Calculated properties

Compound, Theory, Remark, Reaction barrier referenced to the separately adsorbed reactants [eV]
CHCHC + O → CCHC + OH reaction with all species adsorbed on Ru(0001), r2SCAN+rVV10//rev-vdW-DF2, the same calculation in rev-vdW-DF2 missed its lab check, 1.88